Simulation summary

According to r2SCAN, MgPbSSe in P4/mmm (on the lattice of MgCdSSe) has a min. optical phonon freq. at Γ (imag. as negative) of 76.42 cm-1.